the reaction Ir(EtCp)(CO)2* → Ir(EtCp)(CO)* + CO* on Ir(111) precovered with 1.9 (EtCp) per nm², 1.61 nm² cell by RPBE//rev-vdW-DF2 → ETS − E(gas-phase reactant) 0.57 eV
the reaction NiCp2* → Ni(Cp)* + (Cp)* on Ni/Si-terminated NiSi(111) precovered with 2.6 H per nm², 1.54 nm² cell by RPBE//rev-vdW-DF2 (remark: DFT didn't follow the whole path) → Ea from the adsorbed reactant 1.55 eV
zinc(II) oxide, Pt replacing Zn, charge -1, spin 1/2, about Cs symmetry, nucleus: Zn with 4 O at 1.95 to 2.02 Å, 3.73 Å from the atom with the most spin by DFT-HSE06 (remark: the isotropic part lacks core polarization) → principal component of A(⁶⁷Zn) with the smallest absolute value 6.79 MHz, principal component of A(⁶⁷Zn) with the second-largest absolute value 7.21 MHz, principal component of A(⁶⁷Zn) with the largest absolute value 9.06 MHz
alpha-quartz germanium oxide (P3121), Li replacing Ge by r2SCAN with HSE06 band edges (remark: the host's gap may be too narrow; the carriers probably lie mostly on the host's atoms) → (2+/+) level relative to the valence band maximum 1.96 eV, (2+/+) level's depth below the conduction band minimum 3.52 eV, (+/0) level relative to the valence band maximum 2.39 eV, (+/0) level's depth below the conduction band minimum 3.09 eV, (0/-) level relative to the valence band maximum 2.66 eV, (0/-) level's depth below the conduction band minimum 2.83 eV
H-passivated Si(110) (initially one H per top-layer Si) with HF added at a coverage of 3.2 nm⁻², recoil ejection of SiH2F from the surface, SiH2F group with 1 Si–Si back-bond and its Si at 0.95 Å below the outermost atom, launched as a whole along the outward normal, 1.25 nm² surface cell, T = 0 K by RPBE on r2SCAN geometries (remark: the same calculation in r2SCAN missed its lab check on differences between elements' cohesive energies) → ΔE for removal of neutral SiH2F to infinity (all atoms frozen) 2.65 eV
polar Pca2₁ ZrO2 with cation-site La and anion-site Cl fractions of 6.25% and 3.12% respectively, stress-free, Zr30La2O62Cl2 SQS supercell, one configuration by DFT (LDA) (remark: not checked against measurements) → cell parameter a 5.273 Å, unit-cell dimension along the b axis 5.081 Å, lattice constant c 5.089 Å
amorphous InGaZnO4 (cooled at 3 K/ps), In atom (bonded to 6 O; to 5 O without the defect; 3.68 Å from the defect) at an O vacancy (charge +2; the missing O was bonded to 3 Ga; nearest metals Ga at 1.6 Å, Ga at 2.1 Å, Ga at 2.7 Å, Ga at 2.7 Å and In at 3.2 Å) by HSE06 on r2SCAN geometries (remark: such values missed their lab check, which had only other elements; a learned potential made the glass; includes a lasting rearrangement of the glass) → quadrupole coupling constant C_Q of ¹¹⁵In -204 MHz
monoclinic HfO2 (P21/c), Sn on Hf's site next to Zr on Hf's site, charge 0, atom: Zr with 7 O at 2.05 to 2.27 Å, part of the defect by HSE06 ΔSCF on r2SCAN geometries (remark: such values missed their lab check, which had only other elements) → Zr 3d core-level binding energy shift relative to substitutional Zr on the Hf site in charge state 0 0.04 eV